PBEsol run on MgPt6Cu intermetallic in Fm-3m, cubic finished: cell volume per atom = 14.6 Å³/atom